Crystal & Symmetry & Case & Theory & Remark & Result \\
\hline
V5Mn6Al & Immm & - & DFT (r2SCAN) & doubtful & density of states within about 0.4 eV of the Fermi level 0.469 states/eV per atom; spin polarisation near the Fermi level 19.27 %; largest spin moment on one atom 2.814 μB \\
HfFe$_{4}$Pt & F-43m & - & MS-B86bl & - & density of states within about 0.4 eV of the Fermi level 0.808 states/eV per atom; spin polarisation near the Fermi level -38.14 %; largest spin moment on one atom 2.418 μB \\
Ba$_{6}$IrPt$_{2}$ & R-3 & - & DFT (PBEsol) & - & density of states within about 0.4 eV of the Fermi level 0.658 states/eV per atom \\
VMnGaC & P-3m1 & - & WC & - & density of states within about 0.4 eV of the Fermi level 0.522 states/eV per atom; spin polarisation near the Fermi level -17.11 %; largest spin moment on one atom 2.264 μB \\
SrRhGe$_{2}$Si & I4mm & - & DFT (PBEsol) & - & density of states within about 0.4 eV of the Fermi level 0.369 states/eV per atom \\
Sc5Si3 & P63/mcm & - & DFT (LDA) & - & density of states within about 0.4 eV of the Fermi level 0.710 states/eV per atom \\
Ca4Zn3 & Fmmm & - & DFT (PBEsol) & - & density of states within about 0.4 eV of the Fermi level 0.643 states/eV per atom \\
CoNiGe$_{4}$ & Fmmm & neutral vacant Ni site, 24-atom cell & DFT (PBEsol) & - & density of states within about 0.4 eV of the Fermi level 0.417 states/eV per atom \\
Ag$_{5}$Cu$_{2}$Al$_{7}$ & P-6m2 & Si substitutional on Al (site 1 of 4), 3.57% Si & optPBE-vdW & - & density of states within about 0.4 eV of the Fermi level 0.283 states/eV per atom \\
SrCd2Ge2 & I4/mmm & - & DFT (r2SCAN) & - & density of states within about 0.4 eV of the Fermi level 0.328 states/eV per atom \\
BaPbRhGe$_{2}$ & Fmm2 & - & DFT (r2SCAN) & - & density of states within about 0.4 eV of the Fermi level 0.415 states/eV per atom; shear modulus (Hill average) 34.28 GPa; Young's modulus (Hill average) 89.33 GPa; Poisson's ratio (Hill average) 0.303; longitudinal speed of sound in a polycrystal 3.829 km/s; transverse speed of sound in a polycrystal 2.036 km/s \\
RuCu$_{4}$Al$_{10}$ & I4/mmm & neutral C interstitial, 30-atom cell & hybrid DFT (HSE06) & - & density of states within about 0.4 eV of the Fermi level 0.232 states/eV per atom \\
Au$_{5}$Cu$_{3}$Sn$_{8}$ & P-3m1 & neutral B interstitial, 48-atom cell & DFT (r2SCAN) & - & density of states within about 0.4 eV of the Fermi level 0.348 states/eV per atom \\
Mg$_{4}$ScRh$_{5}$ & P4/mmm & Ca substitutional on Mg (next to 5 Mg, 8 Rh and 1 Sc), 1 in 16 & hybrid DFT (HSE06) & - & density of states within about 0.4 eV of the Fermi level 0.342 states/eV per atom \\
BaIrGe & P213 & - & optPBE-vdW & - & density of states within about 0.4 eV of the Fermi level 0.635 states/eV per atom \\
CaMgNi$_{2}$In$_{4}$ & Amm2 & - & DFT (r2SCAN) & - & density of states within about 0.4 eV of the Fermi level 0.411 states/eV per atom \\